Calculated properties

According to HISS, the LaCoSb2(100) surface (space group P4/nmm, #129) (t_film = 8.7 Å) (remark: doubtful: it includes the strain energy of another functional's geometry) has a surface energy of 0.93 J/m2.
At the SOGGA level, neutral interstitial In in HfZr6In (space group P-6m2, #187) (24-site supercell, all Δμ = 0 relative to the elemental phases) (remark: doubtful: it includes the strain energy of another functional's geometry) shows a formation energy of 1.62 eV.